{"formula": "single iridium adatom on the fluorine-terminated (111) surface of silicon (one fluorine atom per top-layer atom)", "xc": "r2SCAN+rVV10", "remark": "this method missed its lab check on barriers; it lies within the top layers, so is no ordinary adatom; the saddle lies beneath the surface; may depend on the cell and k-mesh; an idealized termination", "Ea for hopping along the fast-diffusion direction [eV]": 0.538}
{"formula": "individual molybdenum adatom on the surface of monolayer 1T-SnS₂", "xc": "rev-vdW-DF2", "remark": "the same calculation in r2SCAN+rVV10 missed its lab check on barriers", "Ea for hopping along the fast-diffusion direction [eV]": 1.362}
{"formula": "Al/β-Si₃N₄(0001) (single adatom, clean surface)", "xc": "DFT (PBEsol)", "remark": "the same calculation in r2SCAN+rVV10 missed its lab check on barriers; it lies within the top layers, so is no ordinary adatom; the program warned about an electronic state; the surface is metastable, as it has a lower form", "Ea for hopping along the fast-diffusion direction [eV]": 1.560}
{"formula": "a single W adatom on Cu(111) with W in a quarter of its top layer", "xc": "r2SCAN+rVV10", "remark": "not checked against measurements; the adatom is metastable, as it's lower once it enters or rearranges the surface; it may sink or react before it hops; the adatom is partly embedded, or the surface buckles under it; the added element's arrangement is assumed", "Ea for hopping along the fast-diffusion direction [eV]": 0.469, "adatom–surface atom exchange barrier, Eex [eV]": 0.774}
{"formula": "individual indium adatom on the surface of monolayer 1T-ZrS₂", "xc": "HSE06//r2SCAN+rVV10", "remark": "the same calculation in r2SCAN+rVV10 missed its lab check on barriers; the program warned about an electronic state; may depend on the cell and k-mesh", "Ea for hopping along the fast-diffusion direction [eV]": 0.098}
{"formula": "isolated tungsten adatom on a two-layer pseudomorphic tungsten film on the (110) surface of tantalum", "xc": "r2SCAN+rVV10", "remark": "not checked against measurements; the added element's arrangement is assumed", "Ea for hopping along the fast-diffusion direction [eV]": 1.026}
{"formula": "single Al adatom on one-layer WSe₂", "xc": "HSE06//r2SCAN+rVV10", "remark": "the same calculation in r2SCAN+rVV10 missed its lab check on barriers; the program warned about an electronic state", "Ea for hopping along the fast-diffusion direction [eV]": 0.133}
{"formula": "a single Ag adatom on Ti(0001) under 1.5% of biaxial compression", "xc": "r2SCAN+rVV10", "remark": "not checked against measurements", "Ea for hopping along the fast-diffusion direction [eV]": 0.026}
{"formula": "single Pd adatom on H/Ru(0001) (θ_H = 1 ML in fcc hollows)", "xc": "rev-vdW-DF2", "remark": "the same calculation in r2SCAN+rVV10 missed its lab check on barriers", "Ea for hopping along the fast-diffusion direction [eV]": 0.319}
{"formula": "single silver adatom on Ag(111) under a 1.5% biaxial tensile strain", "xc": "DFT (PBEsol)", "remark": "not checked against measurements", "Ea for hopping along the fast-diffusion direction [eV]": 0.072}
{"formula": "Mo/TiN(111) (single adatom, 1 ML NH adsorbed at next-layer N sites)", "xc": "RPBE", "remark": "the same calculation in r2SCAN+rVV10 missed its lab check on barriers; the adatom is metastable, as it's lower once it enters or rearranges the surface; it may sink or react before it hops; it has partly or wholly broken a bond of the surface; an idealized termination", "Ea for hopping along the fast-diffusion direction [eV]": 1.513}
{"formula": "a single N adatom on Al(100)", "xc": "r2SCAN+rVV10", "remark": "this method missed its lab check on barriers", "Ea for hopping along the fast-diffusion direction [eV]": 0.541}
{"formula": "single Bi adatom on clean MgO(100)", "xc": "HSE06//r2SCAN+rVV10", "remark": "the same calculation in r2SCAN+rVV10 missed its lab check on barriers; assumes that the spin changes freely along the path", "Ea for hopping along the fast-diffusion direction [eV]": 0.056}
{"formula": "isolated iridium adatom on the (111) surface of gold subjected to 3% tensile biaxial strain", "xc": "RPBE", "remark": "not checked against measurements; the adatom is metastable, as it's lower once it enters or rearranges the surface; functionals disagree on its spin", "Ea for hopping along the fast-diffusion direction [eV]": 0.156, "adatom–surface atom exchange barrier, Eex [eV]": 0.001}
{"formula": "a single W adatom on W(110) with Au in a quarter of its top layer", "xc": "r2SCAN+rVV10", "remark": "not checked against measurements; the added element's arrangement is assumed", "Ea for hopping along the fast-diffusion direction [eV]": 1.743}
{"formula": "isolated In adatom on clean m-ZrO₂(-111)", "xc": "rev-vdW-DF2", "remark": "the same calculation in r2SCAN+rVV10 missed its lab check on barriers", "Ea for hopping along the fast-diffusion direction [eV]": 0.316, "adatom migration barrier for hopping in the second most favourable direction [eV]": 0.386}